With GW (G0W0 from PBE), we obtain for ScLuO3 (P3m1, No. 156) (remark: doubtful) a calculated band gap of 4.38 eV.
Calculations on Ga6P4AsSb (Cm, No. 8) with PBE0 yield a calculated band gap of 1.64 eV.